Computed values

crystal	symmetry	system	method	result	measured
Ba1 I1 P1 Zr1	R3m, No. 160	-	MACE-MPA-0 (machine-learned potential)	second-order elastic constant C44 20.67 GPa; Voigt-Reuss-Hill Poisson ratio ν_VRH 0.271; isotropic aggregate VP 3.296 km/s; aggregate shear-wave velocity VS 1.847 km/s; θD^el 197.8 K	-
Al5 As4 In2 P3	R3m, No. 160	-	DFT (PBEsol)	mean atomic volume 23.2 Å3/atom	-
In1 N2 Sc1	P3m1, No. 156	uniaxial strain ∥ [0001]: -2.4%	r2SCAN meta-GGA	calculated band gap 1.19 eV	-
guanajuatite (Bi₂Se₃)	-	uniaxial strain ∥ [010]: +1.5%	r2SCAN0	calculated minimum direct band gap 2.338 eV	unstrained Bi2Se3 (tetradymite type, R-3m): band gap 0.28 eV
S6 W5	P3̄1c, No. 163	-	HSE06 hybrid DFT	calculated band gap 0.00 eV	-
Ta2Nb2VC5	R3m	-	LAK	N(E) within ~0.2 eV of EF 0.369 states/eV per atom	-
CsH5P2O8	P-1	+3% biaxial strain in the (100) plane	HSE06 hybrid DFT	calculated minimum direct band gap 7.594 eV	-
P6 Sr1	Pm3̄m, No. 221	-	r2SCAN meta-GGA	mean atomic volume 28.2 Å3/atom	-